Simulation summary

Task: estimate the DFT-PBEsol result for RuP2 (space group Pnnm) (on the lattice of FeP2).
Answer: bulk modulus 389 GPa

Q: What does PBE+D3(BJ) give for CO4Si (space group Cmmm) (at a pressure of 3 GPa)?
A: The volume is 7 Å³ per atom.

Q: What does PBE+D3(BJ) give for Cd3ZnS4 (space group Cm) (-1.2% uniaxial strain along [100])?
A: The calculated band gap is 1.3 eV.

Task: estimate the vdW-DF-cx result for PtReS4 (space group P2/m).
Answer: density of states within about 0.2 eV of the Fermi level 0.541 states/eV per atom

Task: estimate the DFT-r2SCAN result for S4Se2V3 (space group P-3m1) (at the lattice parameters of Sn3S4Se2).
Answer: density of states at the Fermi level 0.856 states/eV per atom, spin polarisation near the Fermi level 88.90 % and largest spin moment on one atom 1.542 μB

Q: What does DFT-PBE give for a 2D sheet of BiS3Sb (in-plane strain: -0.8%, biaxial) (remark: doubtful)?
A: The ionization potential is 6.1 eV.

Q: What does SevenNet-0 (machine-learned potential) give for a 2D sheet of ordered InSe0.5S0.5 (in-plane strain: +1%, biaxial)?
A: The energy relative to the unstrained cell is 1.420 meV/atom and the mean in-plane stress, positive in tension is 0.634 N/m.

Q: What does DFT-PBEsol give for alpha-CsPbI3 (space group Pm-3m) (remark: without LO-TO splitting)?
A: The top optical phonon is 77 cm⁻¹.

Q: What does DFT-PBEsol give for Bi2ScIn3N6 (space group C2) (remark: doubtful)?
A: The hole mass (harmonic mean over directions) is 0.313 m_e.

Task: estimate the DFT-PBEsol result for LaGa3 (space group Pm-3m).
Answer: volume 21 Å³ per atom

Task: estimate the DFT-PBEsol result for B2 InPd (-1.5% [001] uniaxial strain).
Answer: density of states within about 0.2 eV of the Fermi level 0.351 states/eV per atom, mean Fermi velocity 10.36 10⁵ m/s, energy relative to the unstrained cell 0.591 meV/atom and uniaxial stress, positive in tension -0.670 GPa

Q: What does DFT-r2SCAN give for BaBiFeO6Sr (space group F-43m) (at a pressure of 4 GPa) (remark: not the ground state)?
A: The net moment is 0.3 μB per atom.

Task: estimate the revPBE result for a 2D sheet of PbS.
Answer: hole mass (harmonic mean over directions) 0.164 m_e

Task: estimate the DFT-PBEsol result for N2OZr2 (space group Pm).
Answer: energy of formation -2.2 eV per atom

Q: What does WC give for a 2D sheet of S4SnZr?
A: The ionization potential is 6.4 eV.

Task: estimate the DFT-r2SCAN result for Ge2Rh3Se2 (space group R-3m) (at the lattice parameters of Rh3Pb2Se2).
Answer: mean distance to the nearest neighbour 2.578 Å and mean distance from the Ge site to its first shell of neighbours 2.945 Å

Task: estimate the DFT-PBEsol result for CdO6W2Zn (space group R3).
Answer: energy of formation -1.5 eV per atom

Task: estimate the GFN1-xTB (tight binding) result for AsGaIn3N3 (space group P3m1) (+4.5% shear, axes [0001] and [11-20]).
Answer: lowest optical phonon at the zone centre (negative if imaginary) 24.47 cm⁻¹

Task: estimate the MACE-MPA-0 (machine-learned potential) result for InGe2N (space group P63/mmc).
Answer: elastic constant C11 11.16 GPa, elastic constant C12 139.6 GPa, elastic constant C13 31.54 GPa, elastic constant C33 56.58 GPa and elastic constant C44 3.03 GPa

Task: estimate the PET-OMAD-S (machine-learned potential) result for ordered Ge1.5Sn1.5N4 (space group P-6) (remark: without LO-TO splitting).
Answer: top optical phonon 831 cm⁻¹

Q: What does DFT-PBE give for AlN3Sc2 (space group P-3m1)?
A: The volume is 11 Å³ per atom.

Q: What does SevenNet-0 (machine-learned potential) give for LiNbO2S (space group Cc) ((001) biaxial strain, ε = +0.75%)?
A: The energy relative to the unstrained cell is 0.454 meV/atom and the mean in-plane stress, positive in tension is 0.701 GPa.

Q: What does revPBE give for CoPt3GeSi3 (space group Pm) (remark: doubtful: it includes the strain energy of another functional's geometry)?
A: The energy of formation is -0.5 eV per atom.

Task: estimate the DFT-PBE result for GaS (space group R3m).
Answer: hole mass (harmonic mean over directions) 0.397 m_e